a CaI2/Sb2Te3 heterobilayer was studied in r2SCAN+rVV10, where its interlayer binding energy per unit area equals 9.98 meV/Å², its separation between the two sheets equals 3.80 Å and its interface dipole energy equals -0.0830 eV.
Within r2SCAN+rVV10 with HSE06 band edges, an YOI/Bi2Te2S heterobilayer is found to have a CBO (YOI − Bi2Te2S) of 2.47 eV.
Within r2SCAN+rVV10, the HoAuSn(110)/AlTaO4(010) interface is found to have an interface separation energy of 1.37 J/m^2, a shortest distance across the interface of 2.25 Å and an interface dipole potential of 0.559 eV.
P4mm PbTiO3(100) on P21/m In6S7(101) was studied in r2SCAN+rVV10 with HSE06 band edges, where its VBO (PbTiO3 − In6S7) equals -1.59 eV and its CBO (PbTiO3 − In6S7) equals 0.562 eV.
Within r2SCAN+rVV10, the TiSi2(001) (Fddd)/InP(110) interface is found to have a shortest distance across the interface of 2.21 Å and an interface dipole potential of -1.18 eV.
Within r2SCAN+rVV10, the CuAl2(110)/rhombohedral Ga2O3(0001) interface is found to have a shortest distance across the interface of 1.87 Å and an interface dipole potential of 1.26 eV.
the RbBr(100)/MoO3(100) interface was studied in r2SCAN+rVV10, where its interface separation energy equals 0.151 J/m^2, its shortest distance across the interface equals 3.01 Å and its interface dipole potential equals -0.576 eV.
the Cu(111)/anatase-type TiO2(001) interface was studied in r2SCAN+rVV10 with HSE06 band edges, where its electron Schottky barrier equals 0.167 eV.